Calculated properties

r2SCAN predicts that orthorhombic Sc<sub>2</sub>Zn<sub>3</sub>Ge<sub>3</sub> (space group Pmmm) has an unscreened Drude plasma frequency ħω_p of 5.65 eV, a minimum unscreened ħω_p over polarizations of 5.49 eV, an energy of the lowest plasmon mode of 15.71 eV, a localized surface plasmon resonance quality factor −ε<sub>1</sub>/ε<sub>2</sub> at 633 nm of 0.29, an absorptance averaged over the solar spectrum in the opaque limit of 31 % and a visible light transmittance of a 10 nm film of 15 %.
r2SCAN predicts that tetragonal Ag<sub>4</sub>AuZn<sub>4</sub> (space group I4/mmm) has an unscreened Drude plasma frequency ħω_p of 8.46 eV, a minimum unscreened ħω_p over polarizations of 8.31 eV, a localized surface plasmon resonance quality factor −ε<sub>1</sub>/ε<sub>2</sub> at 633 nm of 1.3, an absorptance averaged over the solar spectrum in the opaque limit of 17 %, a visible light transmittance of a 10 nm film of 29 % and a hyperbolic bandwidth of 0.00 eV.